Computed values

formula & system & functional & remark & result \\
\hline
adsorbate-free rutile SnO₂(110) & etch step CH2F2(g) → CH2F (on 1 O and 1 Sn) + F (on 1 Sn) (CH2F2 breaking its C-F bond), simulation cell of 1.29 nm² & HSE06-D3(BJ)//r2SCAN+rVV10 & sensitive to the slab's thickness & calculated electronic band gap of the thin slab prior to the step, with surface states included 2.39 eV; pre-reaction highest occupied energy level of the slab with respect to vacuum -8.66 eV; E_LUMO − E_vac of the slab before reaction -6.28 eV; calculated electronic gap of the thin slab model at the TS geometry, counting surface states 2.44 eV; calculated energy gap Eg of the thin slab with its surface states after reaction, before product desorption 2.44 eV \\
monoclinic HfO₂(001) slab supported on non-crystalline SiO₂ & Si atom (bonded to 4 O at 1.62 to 1.66 Å; 2.7 Å from the defect's centre; 4.4 Å into the amorphous SiO2 from the interface) at an O vacancy (charge +2; 6.2 Å into the amorphous SiO2 from the interface) in a stack & DFT-HSE06 & one small model of the interface; includes a wider rearrangement of the stack; atoms move off their sites & ground-state IAO charge of Si 1.84 e \\
α-cristobalite SiO2(101) with 4.9 single silanols per nm² & band of the bend of CH bonded to two C and Hf (mixed with the C-C stretch of CH bonded to two C and Hf; the highest in wavenumber of 7 such; 2 modes per cell) at the reacting site after the step O-H* + Hf(MeCp)2Me(OMe) → O-Hf(MeCp)Me(OMe)* + MeCpH, 1.6 nm² cell & r2SCAN+rVV10 & the product may have lower forms & relative weight of the specified vibration in the band 43 % \\
S-decorated O vacancy near the interface of amorphous SiO₂ on amorphous InGaZnO₄ & at a depth of 0.7 Å in amorphous InGaZnO₄ from interface 2 & DFT-HSE06 & one site in one model; this method missed its lab check & isotropic HFCC (33S) of the atom with the largest spin population, charge state +1 104.9 MHz \\
OH-covered bixbyite In₂O₃(111), bridging OH site density 3.4 per nm² & reaction O-InMe2* + O3 → O-InMe(OOOMe)* (oxidant's insertion; following O-H* + InMe3 → O-InMe2* + CH4; the grafted In is bonded to one O and one OH of the surface), A = 1.78 nm² per surface cell & RPBE//r2SCAN+rVV10 & not checked against measurements & energy of reaction, from isolated reactants to product -2.21 eV \\
fluorinated anatase TiO2(101), with 5.2 terminal F and 5.2 bridging F per nm² & etch step *TiF + *O + HF(g) + H2O(g) → *TiF-F + *O-H + H2O(g), where F is shared with Ti (HF splitting its H-F bond over TiF and O, with H2O as the proton's relay), at a site with one Ti that starts bonded to O at 1.86, O at 1.93, O at 1.93, O at 1.96, O at 2.00 and F at 1.98 Å, 1.16 nm² cell & r2SCAN+rVV10 & - & pre-reaction highest occupied energy level of the slab with respect to vacuum -9.68 eV; E_LUMO − E_vac of the slab before reaction -6.75 eV; E_HOMO − E_vac of the slab (after the step, any gaseous product desorbed) -9.56 eV; vacuum-aligned lowest unoccupied level of the product slab, free of gaseous products -6.63 eV \\
amorphous In-Ga-Zn-O (In:Ga:Zn = 1:4:1) & O atom (bonded to 2 Ga and 1 Zn; 3.68 Å from the defect) at interstitial H (charge +1; as a hydroxyl; nearest metals Ga at 2.4 Å, In at 2.7 Å, Ga at 3.0 Å, Zn at 3.1 Å and Ga at 3.4 Å) & DFT-r2SCAN & not checked against measurements; a learned potential made the glass; without the cell's charged background, about 0.2 eV higher per unit of positive charge; with the core hole its sign may differ & O 1s binding energy shift in the initial-state approximation, relative to the O mean in the pristine film -0.33 eV; O 1s binding energy shift without final-state effects, relative to the same atom in the absence of the defect -0.02 eV \\
diamond-cubic germanium & substitutional Tc atom (TcGe), net spin moment: 1 μB for charge 0, 0 μB for charge -1 & DFT-r2SCAN & one charge would lose its carrier to a band; such barriers missed their lab check, and real ones can be far lower & electron capture barrier Eb (classical, CCD, initial charge state q = 0) 0.92 eV; activation barrier for capture of an electron at charge 0, Marcus model 1.17 eV; classical thermal barrier for hole capture from the 1D configuration-coordinate model, starting charge state -1 0.08 eV; nonradiative hole capture barrier in the Marcus approximation, charge state -1 before capture 0.08 eV \\